DFT results

Compound  Case  Functional  Remark  Result
reaction Ru(Me-amd)2(CO)2* → Ru(CH3NC(CH2)NCH3)(Me-amd)(CO)2* + H* on Ru(10-11)  Me-amd: N,N'-dimethylacetamidinate  r2SCAN+rVV10//rev-vdW-DF2  the same calculation in rev-vdW-DF2 missed its lab check  E_TS − E_IS, with the adsorbed reactant as initial state 0.27 eV; TS energy vs. gas-phase reactant -5.90 eV
dissociation of adsorbed H2O into adsorbed OH and H on O-covered, Si-terminated tetragonal MoSi2(112) (12.1 O nm⁻²)  1.24 nm² of surface per periodic cell  rev-vdW-DF2  this method missed its lab check on clean surfaces' barriers; the surface itself rearranges; the layer has a lower arrangement that the search missed; may include a further rebuilding of the surface  E_TS − E_IS, with the adsorbed reactant as initial state 0.73 eV